Simulation summary

a free-standing (110) film of 8 cation layers cut from monoclinic (P21/c) Hf0.5Zr0.5O2, Hf and Zr in alternate planes, in-plane lattice relaxed, with areas as cut, bare / r2SCAN+rVV10 (remark: not checked against measurements; the k-mesh can miss a band edge) / ionisation potential averaged over the two faces: 6.08 eV / mean electron affinity of the two faces: 1.86 eV / calculated energy band gap (counting any surface states): 4.2 eV
H/Ru(0001) (1 ML, fcc hollow), surface Ru atom (bonded to 2 H and 9 Ru; level with the adsorbate-free surface's top heavy atom; one of 2 alike) beside reacted Mo(NMe2)4 (turned into C8H25MoN4 (with H from the slab, on Ru)), at a coverage of 0.99/nm² / RPBE ΔSCF on r2SCAN+rVV10 geometries (remark: its lab check passed, but had no case like this; other products may be lower) / Fermi-referenced Ru 3d5/2 XPS binding energy calibrated to a single measured peak: 279.69 eV / ΔE_B(Ru 3d5/2) relative to the substrate line: -0.31 eV
Ge–Ge bond rupture on H₂O attack in aqueous medium (germanium represented by the cluster Ge(GeH3)F2–GeH3), adduct-free direct route in pure H₂O, 3 explicit waters in addition to the reactants / ωB97M-V/SMD//B3LYP-D4 (remark: this method missed its lab check; the change with temperature is unreliable; ωB97M-V's barriers for Ge and SiGe are far above those from measured etch rates) / Gibbs energy of activation at 80 °C taken as the largest increase from the reactants or any preceding minimum: 152.9 kJ mol⁻¹ / log₁₀(k_TST/s⁻¹) per bond (pure H₂O, 80 °C): -9.7 / Gibbs energy of activation at 160 °C taken as the largest increase from the reactants or any preceding minimum: 166.5 kJ mol⁻¹ / log₁₀(k_TST/s⁻¹) per bond (pure H₂O, 160 °C): -7.1
clean Ir(111) surface after uptake of 15.7 Br atoms/nm², reaction Br(g) → Br(surface), 0.76 nm² surface cell / r2SCAN+rVV10 (remark: this method missed its lab check; a rebuilt layer, which a real surface needn't reach) / mean reaction energy between zero coverage and this coverage: -2.26 eV
gas-phase reaction Si(nPr)Cl3 + H2O → SiCl3(OH) + C3H8 / PBE0-D3(BJ) (remark: not checked against measurements; the barrier from the reactants' complex may be much higher) / enthalpy of activation at 298 K (one step, relative to separated reactants): 178.8 kJ mol⁻¹ / ΔS_act at 298 K, 1 bar (one step, reactants at infinite separation): -157 J/(mol K)
amorphous TiO2 film surface with an areal OH density of 4.1/nm², reaction C3H9Si* + H2O → C3H10OSi + H* at a full inhibitor layer of (dimethylamino)trimethylsilane (bound by SiMe3(NMe2) + H* → SiC3H9* + C2H7N; 3.4 per nm²), surface cell area 1.46 nm², p = 10 Pa / transition-state theory on optB88-vdW//r2SCAN+rVV10 (remark: r2SCAN+rVV10 missed its lab check on layers' densities and losses; one patch of a glass that a learned potential made; with estimated vibrations) / base-10 logarithm of the unimolecular rate constant from the adsorbed state in s⁻¹ at 250 °C: 0.0
monoclinic hafnium dioxide (P2_1/c, no. 14), N(O)-H(i) complex, 3-fold Hf-coordinated O site, mean distance 2.08 Å, total magnetic moment 1 μB for q = +1 and 0 μB for q = 0 / DD-r2SCAN (remark: one charge is never the lowest (negative U); such barriers missed their lab check, and real ones can be far lower) / classical barrier to electron trapping by the defect in charge state +1, from configuration-coordinate curves: 2.15 eV / Marcus-theory energy barrier to electron capture, initial charge +1: 2.38 eV
displacement of H2O from [Ga(H2O)6]³⁺ by N2H4 to form [Ga(N2H5)(OH)(H2O)4]³⁺ in aqueous solution, ligand, in any protonation state: hydrazine / r2SCAN-D4/SMD//B3LYP-D4 with 12 explicit outer waters (remark: the same calculation in ωB97M-V/SMD missed its lab check; the method's mean absolute error on like measurements is 1.9 log units) / log10 of the association constant at 25 °C: 0.9